Calculated properties

Cs2PaF7 (001) [C2/c], top layer F, then F and Cs by r²SCAN => isotropic surface stress f (tensile positive) 0.4 N/m
ordered Sn0.5Ge0.5Te (100) [Pnma], top layer 2 Te, then Sn by r²SCAN+rVV10 => isotropic surface stress f (tensile positive) 0.4 N/m
CuSbSe (001) [Pnma], top layer SbSe, then Cu by r²SCAN => isotropic surface stress f (tensile positive) -0.2 N/m
CsHg (010) [P-1], top layer Hg, then Cs by r²SCAN => isotropic surface stress f (tensile positive) 0.1 N/m
C12H24MgO2 (001) [P-1], top layer H, then H2C by r²SCAN+rVV10 => isotropic surface stress f (tensile positive) -0.2 N/m
Ba6SnNb4O18 (0001) [R-3m], top layer Ba, then 3 O by r²SCAN => isotropic surface stress f (tensile positive) 0.0 N/m
Bi2O2S [I4/mmm], (103) surface, ending in O over Bi by r²SCAN => isotropic surface stress f (tensile positive) -0.5 N/m
LaRhIrGe2 (100) [P4/nmm], top layer LaRhIrGe2, then LaRhIrGe2 by r²SCAN => isotropic surface stress f (tensile positive) 1.8 N/m
CaAuIn [Pnma], (210) surface, ending in Au over Ca by r²SCAN => isotropic surface stress f (tensile positive) 0.6 N/m
Fe2MoAl (110) [Fm-3m], top layer Fe2MoAl, then Fe2MoAl by r²SCAN => isotropic surface stress f (tensile positive) 2.0 N/m
Hf2Ga (100) [I4/mcm], top layer half a layer of Ga, then Hf by r²SCAN => isotropic surface stress f (tensile positive) 2.6 N/m
LaCuZnP2 [P3m1], (11-20) surface, ending in LaCuZnP2 over LaCuZnP2 by r²SCAN => isotropic surface stress f (tensile positive) 0.5 N/m
Ti6Mo2Zn (40-3) [C2/m], top layer Ti6Mo2Zn, then Ti6Mo2Zn by r²SCAN => isotropic surface stress f (tensile positive) 1.1 N/m
BaPt4Si4 (310) [I4/m], top layer Si, then Pt by r²SCAN => isotropic surface stress f (tensile positive) 1.5 N/m
orthorhombic CaVO3 [Pnma], (100) surface, ending in 2 O over Ca by r²SCAN => isotropic surface stress f (tensile positive) -1.5 N/m
SrYPd4In2 (0001) [P-6m2], top layer half a layer of Sr, then Pd by r²SCAN => isotropic surface stress f (tensile positive) 0.5 N/m